Calculated properties

Ni3Al (space group Pm-3m), antisite disorder, long-range order parameter 0.90, where 1 is ordered and 0 random, begun with parallel moments / DFT-PBEsol / typical nearest-neighbour Al–Al separation 3.43 Å / typical dNN(Al→Ni) 2.46 Å / typical nearest-neighbour Ni–Ni separation 2.46 Å